Computed values

formula, case, theory, remark, result
an isolated pair of neutral Kr and Ag atoms, "lowest electronic state found, head-on collision, by centre-of-mass energy", scalar-relativistic PBE0, not checked against measurements, closest-approach distance at 1000 eV 0.664 Å; closest-approach distance at 3000 eV 0.4706 Å
neutral Ru atom interacting with a neutral Ag atom in vacuum, "lowest electronic state found, head-on collision, vs. center-of-mass energy", scalar-relativistic r2SCAN, not checked against measurements, closest-approach distance at 1000 eV 0.697 Å; closest-approach distance at 3000 eV 0.4981 Å
an isolated pair of neutral Mo and La atoms, "lowest electronic state found, head-on collision, by centre-of-mass energy", scalar-relativistic CCSD(T), "not checked against measurements; less sure, as one determinant describes the pair poorly", closest-approach distance at 300 eV 0.970 Å
neutral S atom interacting with a neutral Rb atom in vacuum, "lowest electronic state found, head-on collision, vs. center-of-mass energy", scalar-relativistic PBE0, not checked against measurements, closest-approach distance at 1 eV 1.970 Å; closest-approach distance at 3 eV 1.849 Å; closest-approach distance at 10 eV 1.613 Å; closest-approach distance at 30 eV 1.337 Å; closest-approach distance at 100 eV 1.048 Å; closest-approach distance at 300 eV 0.774 Å
neutral Si atom interacting with a neutral Re atom in vacuum, "lowest electronic state found, head-on collision, vs. center-of-mass energy", scalar-relativistic PBE0, not checked against measurements, closest-approach distance at 300 eV 0.798 Å; closest-approach distance at 1000 eV 0.565 Å; closest-approach distance at 3000 eV 0.3955 Å
an isolated pair of neutral Li and Ne atoms, "lowest electronic state found, head-on collision, by centre-of-mass energy", scalar-relativistic PBE0, not checked against measurements, closest-approach distance at 1000 eV 0.173 Å; closest-approach distance at 3000 eV 0.0871 Å
neutral Ge atom interacting with a neutral Au atom in vacuum, "lowest electronic state found, head-on collision, vs. center-of-mass energy", scalar-relativistic Hartree-Fock, not checked against measurements, closest-approach distance at 1 eV 1.962 Å; closest-approach distance at 3 eV 1.841 Å; closest-approach distance at 10 eV 1.640 Å; closest-approach distance at 30 eV 1.417 Å; closest-approach distance at 100 eV 1.157 Å; closest-approach distance at 300 eV 0.920 Å
an isolated pair of neutral H and Fe atoms, "lowest electronic state found, head-on collision, by centre-of-mass energy", scalar-relativistic PBE0, not checked against measurements, closest-approach distance at 1 eV 1.063 Å; closest-approach distance at 3 eV 0.974 Å; closest-approach distance at 10 eV 0.807 Å; closest-approach distance at 30 eV 0.618 Å; closest-approach distance at 100 eV 0.4265 Å; closest-approach distance at 300 eV 0.2821 Å
neutral Ca atom interacting with a neutral Lu atom in vacuum, "lowest electronic state found, head-on collision, vs. center-of-mass energy", scalar-relativistic PBE0, not checked against measurements, closest-approach distance at 1000 eV 0.601 Å; closest-approach distance at 3000 eV 0.4296 Å
neutral N atom interacting with a neutral Rh atom in vacuum, "lowest electronic state found, head-on collision, vs. center-of-mass energy", scalar-relativistic r2SCAN, not checked against measurements, closest-approach distance at 1 eV 1.291 Å; closest-approach distance at 3 eV 1.245 Å; closest-approach distance at 10 eV 1.141 Å; closest-approach distance at 30 eV 0.996 Å; closest-approach distance at 100 eV 0.806 Å; closest-approach distance at 300 eV 0.628 Å
an isolated pair of neutral H and Zr atoms, "lowest electronic state found, head-on collision, by centre-of-mass energy", scalar-relativistic r2SCAN, not checked against measurements; r2SCAN's free Zr atom has a configuration that isn't the lowest in CCSD(T), closest-approach distance at 1 eV 1.254 Å; closest-approach distance at 3 eV 1.160 Å; closest-approach distance at 10 eV 0.971 Å; closest-approach distance at 30 eV 0.752 Å; closest-approach distance at 100 eV 0.520 Å
neutral Cl atom interacting with a neutral Hf atom in vacuum, "lowest electronic state found, head-on collision, vs. center-of-mass energy", scalar-relativistic r2SCAN, "not checked against measurements; lacks spin-orbit coupling, which matters here", closest-approach distance at 1 eV 1.716 Å; closest-approach distance at 3 eV 1.661 Å; closest-approach distance at 10 eV 1.528 Å; closest-approach distance at 30 eV 1.329 Å; closest-approach distance at 100 eV 1.058 Å
an isolated pair of neutral Li and Pt atoms, "lowest electronic state found, head-on collision, by centre-of-mass energy", scalar-relativistic PBE0, "not checked against measurements; lacks spin-orbit coupling, which matters here", closest-approach distance at 1 eV 1.525 Å; closest-approach distance at 3 eV 1.401 Å; closest-approach distance at 10 eV 1.193 Å; closest-approach distance at 30 eV 0.979 Å; closest-approach distance at 100 eV 0.741 Å
neutral Ge atom interacting with a neutral As atom in vacuum, "lowest electronic state found, head-on collision, vs. center-of-mass energy", scalar-relativistic r2SCAN, not checked against measurements, closest-approach distance at 1 eV 1.689 Å; closest-approach distance at 3 eV 1.623 Å; closest-approach distance at 10 eV 1.475 Å; closest-approach distance at 30 eV 1.273 Å; closest-approach distance at 100 eV 1.017 Å; closest-approach distance at 300 eV 0.803 Å
an isolated pair of neutral H and O atoms, "lowest electronic state found, head-on collision, by centre-of-mass energy", scalar-relativistic ωB97M-V, not checked against measurements, closest-approach distance at 1000 eV 0.0765 Å
neutral As atom interacting with a neutral Re atom in vacuum, "lowest electronic state found, head-on collision, vs. center-of-mass energy", scalar-relativistic r2SCAN, not checked against measurements, closest-approach distance at 1000 eV 0.670 Å; closest-approach distance at 3000 eV 0.4964 Å
neutral C atom interacting with a neutral Se atom in vacuum, "lowest electronic state found, head-on collision, vs. center-of-mass energy", scalar-relativistic ωB97M-V, not checked against measurements, closest-approach distance at 1 eV 1.275 Å; closest-approach distance at 3 eV 1.240 Å; closest-approach distance at 10 eV 1.151 Å; closest-approach distance at 30 eV 1.008 Å; closest-approach distance at 100 eV 0.788 Å; closest-approach distance at 300 eV 0.567 Å
neutral B atom interacting with a neutral Hf atom in vacuum, "lowest electronic state found, head-on collision, vs. center-of-mass energy", scalar-relativistic Hartree-Fock, "not checked against measurements; lacks spin-orbit coupling, which matters here", closest-approach distance at 1 eV 1.669 Å; closest-approach distance at 3 eV 1.562 Å; closest-approach distance at 10 eV 1.314 Å; closest-approach distance at 30 eV 1.064 Å; closest-approach distance at 100 eV 0.823 Å; closest-approach distance at 300 eV 0.611 Å
neutral Cs atom interacting with a neutral Pt atom in vacuum, "lowest electronic state found, head-on collision, vs. center-of-mass energy", scalar-relativistic MP2, "not checked against measurements; less sure, as one determinant describes the pair poorly", closest-approach distance at 1000 eV 0.776 Å
neutral Si atom interacting with a neutral Cl atom in vacuum, "lowest electronic state found, head-on collision, vs. center-of-mass energy", scalar-relativistic r2SCAN, not checked against measurements, closest-approach distance at 1000 eV 0.422 Å; closest-approach distance at 3000 eV 0.2563 Å
neutral Se atom interacting with a neutral In atom in vacuum, "lowest electronic state found, head-on collision, vs. center-of-mass energy", scalar-relativistic LDA, not checked against measurements, closest-approach distance at 1000 eV 0.657 Å; closest-approach distance at 3000 eV 0.4673 Å
neutral H atom interacting with a neutral Hg atom in vacuum, "lowest electronic state found, head-on collision, vs. center-of-mass energy", scalar-relativistic r2SCAN, not checked against measurements, closest-approach distance at 1 eV 1.311 Å; closest-approach distance at 3 eV 1.184 Å; closest-approach distance at 10 eV 0.986 Å; closest-approach distance at 30 eV 0.778 Å; closest-approach distance at 100 eV 0.556 Å; closest-approach distance at 300 eV 0.3813 Å
neutral He atom interacting with a neutral Tc atom in vacuum, "lowest electronic state found, head-on collision, vs. center-of-mass energy", scalar-relativistic Hartree-Fock, not checked against measurements, closest-approach distance at 1000 eV 0.2658 Å; closest-approach distance at 3000 eV 0.1492 Å
neutral N atom interacting with a neutral P atom in vacuum, "lowest electronic state found, head-on collision, vs. center-of-mass energy", scalar-relativistic r2SCAN, not checked against measurements, closest-approach distance at 1 eV 1.160 Å; closest-approach distance at 3 eV 1.130 Å; closest-approach distance at 10 eV 1.052 Å; closest-approach distance at 30 eV 0.928 Å; closest-approach distance at 100 eV 0.722 Å; closest-approach distance at 300 eV 0.4931 Å
neutral Li atom interacting with a neutral Mg atom in vacuum, "lowest electronic state found, head-on collision, vs. center-of-mass energy", scalar-relativistic MP2, not checked against measurements, closest-approach distance at 1 eV 2.132 Å; closest-approach distance at 3 eV 1.702 Å; closest-approach distance at 10 eV 1.164 Å; closest-approach distance at 30 eV 0.829 Å; closest-approach distance at 100 eV 0.570 Å; closest-approach distance at 300 eV 0.3559 Å
neutral Cr atom interacting with a neutral Xe atom in vacuum, "lowest electronic state found, head-on collision, vs. center-of-mass energy", scalar-relativistic CCSD(T), "not checked against measurements; less sure, as one determinant describes the pair poorly", closest-approach distance at 10 eV 1.761 Å; closest-approach distance at 3000 eV 0.4404 Å
neutral Mn atom interacting with a neutral Se atom in vacuum, "lowest electronic state found, head-on collision, vs. center-of-mass energy", scalar-relativistic CCSD(T), not checked against measurements, closest-approach distance at 1 eV 1.744 Å; closest-approach distance at 3 eV 1.662 Å; closest-approach distance at 10 eV 1.495 Å; closest-approach distance at 30 eV 1.279 Å; closest-approach distance at 300 eV 0.788 Å; closest-approach distance at 1000 eV 0.552 Å
an isolated pair of neutral Be and As atoms, "lowest electronic state found, head-on collision, by centre-of-mass energy", scalar-relativistic r2SCAN, not checked against measurements, closest-approach distance at 1000 eV 0.3123 Å; closest-approach distance at 3000 eV 0.1879 Å
neutral Cl atom interacting with a neutral Mo atom in vacuum, "lowest electronic state found, head-on collision, vs. center-of-mass energy", scalar-relativistic ωB97M-V, not checked against measurements, closest-approach distance at 1000 eV 0.547 Å; closest-approach distance at 3000 eV 0.3744 Å
neutral P atom interacting with a neutral Xe atom in vacuum, "lowest electronic state found, head-on collision, vs. center-of-mass energy", scalar-relativistic CCSD(T), not checked against measurements, closest-approach distance at 1000 eV 0.578 Å
neutral Be atom interacting with a neutral Ca atom in vacuum, "lowest electronic state found, head-on collision, vs. center-of-mass energy", scalar-relativistic CCSD(T), "not checked against measurements; less sure, as one determinant describes the pair poorly", closest-approach distance at 1 eV 2.404 Å; closest-approach distance at 3 eV 1.943 Å; closest-approach distance at 10 eV 1.332 Å
neutral Ti atom interacting with a neutral Sn atom in vacuum, "lowest electronic state found, head-on collision, vs. center-of-mass energy", scalar-relativistic Hartree-Fock, not checked against measurements, closest-approach distance at 1000 eV 0.608 Å; closest-approach distance at 3000 eV 0.4208 Å